With Ziman's formula (on r2SCAN's electron-phonon coupling, with PBEsol's spin-orbit correction), we obtain for orthorhombic CuSbTe (Pmn2_1, No. 31) a r2SCAN phonon-limited temperature coefficient of resistivity α at room temperature with any correction for spin-orbit coupling of 0.344 % per K.
Calculations on orthorhombic Nb5W (Cmmm, No. 65) with Ziman's formula (on r2SCAN's electron-phonon coupling, with PBEsol's spin-orbit correction) yield a r2SCAN phonon-limited temperature coefficient of resistivity α at room temperature with any correction for spin-orbit coupling of 0.359 % per K.
With Ziman's formula (on r2SCAN's electron-phonon coupling, with PBEsol's spin-orbit correction), we obtain for orthorhombic W2CoB2 (Immm, No. 71) a r2SCAN phonon-limited temperature coefficient of resistivity α at room temperature with any correction for spin-orbit coupling of 0.426 % per K.
With Ziman's formula (on r2SCAN's electron-phonon coupling, with PBEsol's spin-orbit correction), we obtain for rhombohedral Ba2Pt (R-3m, No. 166) a r2SCAN phonon-limited temperature coefficient of resistivity α at room temperature with any correction for spin-orbit coupling of 0.338 % per K.
With Ziman's formula (on r2SCAN's electron-phonon coupling, with PBEsol's spin-orbit correction), we obtain for orthorhombic Lu2ZrN2 (Immm, No. 71) a r2SCAN phonon-limited temperature coefficient of resistivity α at room temperature with any correction for spin-orbit coupling of 0.420 % per K.
With Ziman's formula (on r2SCAN's electron-phonon coupling, with PBEsol's spin-orbit correction), we obtain for tetragonal La2HfPd9 (P4/mmm, No. 123) a r2SCAN phonon-limited temperature coefficient of resistivity α at room temperature with any correction for spin-orbit coupling of 0.349 % per K.
With Ziman's formula (on r2SCAN's electron-phonon coupling, with PBEsol's spin-orbit correction), we obtain for Hf3AlC2 MAX phase (P6_3/mmc, No. 194) a r2SCAN phonon-limited temperature coefficient of resistivity α at room temperature with any correction for spin-orbit coupling of 0.393 % per K.
With Ziman's formula (on r2SCAN's electron-phonon coupling, with PBEsol's spin-orbit correction), we obtain for TaNb2C2 (R-3m) a r2SCAN phonon-limited temperature coefficient of resistivity α at room temperature with any correction for spin-orbit coupling of 0.438 % per K.
Calculations on rhombohedral WRu4Ga3 (R-3m, No. 166) with Ziman's formula (on r2SCAN's electron-phonon coupling, with PBEsol's spin-orbit correction) yield a r2SCAN phonon-limited temperature coefficient of resistivity α at room temperature with any correction for spin-orbit coupling of 0.365 % per K.
With Ziman's formula (on r2SCAN's electron-phonon coupling, with PBEsol's spin-orbit correction), we obtain for tetragonal ScTiNi2Sn2 (P-4m2, No. 115) (spin-orbit: if heavy) a r2SCAN phonon-limited temperature coefficient of resistivity α at room temperature with any correction for spin-orbit coupling of 0.371 % per K.
Calculations on hexagonal Sr5Al5Sn (P-6m2, No. 187) with Ziman's formula (on r2SCAN's electron-phonon coupling, with PBEsol's spin-orbit correction) yield a r2SCAN phonon-limited temperature coefficient of resistivity α at room temperature with any correction for spin-orbit coupling of 0.365 % per K.
Calculations on rhombohedral ScHfN2 (R-3m, No. 166) (spin-orbit: if heavy) with Ziman's formula (on r2SCAN's electron-phonon coupling, with PBEsol's spin-orbit correction) yield a r2SCAN phonon-limited temperature coefficient of resistivity α at room temperature with any correction for spin-orbit coupling of 0.476 % per K.